DFT results

When a complex of a native oxygen interstitial and yttrium on the lanthanum site in hexagonal La2O3 (charge -1, spin 1/2, about Cs symmetry, nucleus: O with 1 O at 2.09 Å and 5 La at 2.35 to 3.22 Å, 2.09 Å from the atom with the most spin) is calculated with DD-PBE0 on HSE06 geometries (remark: this charge is never the stable one), the ¹⁷O Fermi contact term is -108 MHz, the ¹⁷O anisotropic HFCC A_aniso (A∥ = A_iso + 2A_aniso) is -66.3 MHz, the electric quadrupole interaction constant eQV_zz/h of O-17 is -6.59 MHz and the spin density integrated over the atom's Voronoi cell is 0.420 electrons.

We ran PBEsol on HSE06 geometries on a vacant silicon site in zircon-type ZrSiO4 (charge 0, spin 1, about C1 symmetry, nucleus: O with 1 Si at 1.64 Å and 2 Zr at 2.17 to 2.24 Å, 2.65 Å from the atom with the most spin) (remark: a lower, rearranged state exists; the state is in doubt) and found that its ¹⁷O Fermi contact term is -2.76 MHz, its ¹⁷O anisotropic HFCC A_aniso (A∥ = A_iso + 2A_aniso) is -2.61 MHz, its electric quadrupole interaction constant eQV_zz/h of O-17 is -2.16 MHz and its spin density integrated over the atom's Voronoi cell is 0.029 electrons.

We ran DFT-HSE06 on a complex of lanthanum on the aluminum site and calcium on the aluminum site in α-Al2O3 (R-3c) (charge 0, spin 1/2, about C1 symmetry, nucleus: O with 4 Al at 1.85 to 1.99 Å, 2.58 Å from the atom with the most spin) and found that its ¹⁷O Fermi contact term is -2.73 MHz, its ¹⁷O anisotropic HFCC A_aniso (A∥ = A_iso + 2A_aniso) is -3.83 MHz, its electric quadrupole interaction constant eQV_zz/h of O-17 is 2.43 MHz, its η_EFG is 0.56, its spin density integrated over the atom's Voronoi cell is 0.020 electrons and its spin-up minus spin-down s occupation in the atom's PAW sphere is 0.001 electrons.

We ran PBEsol on HSE06 geometries on a complex of titanium on the hafnium site and fluorine on the oxygen site in ferroelectric orthorhombic HfO2 (charge +2, spin 1/2, on the O site with 3 Hf at a mean 2.10 Å, about C1 symmetry, nucleus: O with 3 Hf at 2.01 to 2.20 Å, 4.98 Å from the atom with the most spin) (remark: the electron may be partly the host's own) and found that its ¹⁷O Fermi contact term is -2.51 MHz, its ¹⁷O anisotropic HFCC A_aniso (A∥ = A_iso + 2A_aniso) is -4.77 MHz, its electric quadrupole interaction constant eQV_zz/h of O-17 is 1.53 MHz and its spin density integrated over the atom's Voronoi cell is 0.030 electrons.

We ran PBEsol on HSE06 geometries on a complex of fluorine on the oxygen site and chlorine on the oxygen site in monoclinic ZrO2 (charge +1, spin 1/2, on the O site with 3 Zr at a mean 2.09 Å and the O site with 3 Zr at a mean 2.09 Å, about C1 symmetry, nucleus: O with 4 Zr at 2.11 to 2.29 Å, 2.11 Å from the atom with the most spin) and found that its ¹⁷O Fermi contact term is 2.42 MHz, its ¹⁷O anisotropic HFCC A_aniso (A∥ = A_iso + 2A_aniso) is -6.84 MHz, its electric quadrupole interaction constant eQV_zz/h of O-17 is -0.46 MHz and its spin density integrated over the atom's Voronoi cell is 0.072 electrons.

We ran DD-PBE0 on HSE06 geometries on chromium on the hafnium site in ordered Hf0.5Zr0.5O2 (Pc) (polar orthorhombic phase, Hf and Zr in alternate (001) planes, charge -2, spin 2, about C1 symmetry, nucleus: O with 1 Hf at 2.04 Å and 2 Zr at 2.04 to 2.14 Å, 2.66 Å from the atom with the most spin) and found that its ¹⁷O Fermi contact term is -5.62 MHz, its ¹⁷O anisotropic HFCC A_aniso (A∥ = A_iso + 2A_aniso) is -0.81 MHz, its electric quadrupole interaction constant eQV_zz/h of O-17 is 0.83 MHz and its spin density integrated over the atom's Voronoi cell is 0.027 electrons.

When Os on Zn's site in wurtzite ZnO (P63mc) (charge +3, spin 1/2, about Cs symmetry, nucleus: O with 4 Zn at 1.93 to 1.99 Å, 3.94 Å from the atom with the most spin, mean of 2 alike) is calculated with DD-PBE0 on HSE06 geometries, the ¹⁷O Fermi contact term is -3.04 MHz, the ¹⁷O anisotropic HFCC A_aniso (A∥ = A_iso + 2A_aniso) is -0.89 MHz, the electric quadrupole interaction constant eQV_zz/h of O-17 is -0.47 MHz and the spin density integrated over the atom's Voronoi cell is 0.004 electrons.

We ran DFT-HSE06 on Zr on Y's site next to Zr on Y's site in cubic Y2O3 (Ia-3) (charge -1, spin 1/2, on the Y site with 6 O at a mean 2.28 Å and the Y site with 6 O at a mean 2.28 Å, about C1 symmetry, nucleus: O with 1 Zr at 2.17 Å and 3 Y at 2.26 to 2.31 Å, 2.17 Å from the atom with the most spin) and found that its ¹⁷O Fermi contact term is -6.51 MHz, its ¹⁷O anisotropic HFCC A_aniso (A∥ = A_iso + 2A_aniso) is -3.57 MHz, its electric quadrupole interaction constant eQV_zz/h of O-17 is -1.05 MHz, its η_EFG is 0.30, its spin density integrated over the atom's Voronoi cell is 0.057 electrons and its spin-up minus spin-down s occupation in the atom's PAW sphere is 0.001 electrons.